Calculated properties

thermal ALD of Pt on Pt(111) from Pt(acac)2, then O3, doses: 10 Pa for 2 s then 100 Pa for 10 s, with 5 s purges, acac: acetylacetonate
functional: a mean-field microkinetic model on optB88-vdW//rev-vdW-DF2 (worse than guessing on published processes)
remark: this model missed its lab check; the model has no sink for the precursor's carbon, so any that stays limits growth; saturation is unsure, as dense layers rebuild the surface; no growth of Pt, with solid C favoured; that may be false, as this functional puts deposition too far uphill; not yet steady
net Pt deposition per ALD cycle at 100 °C: 0.010 atoms/nm²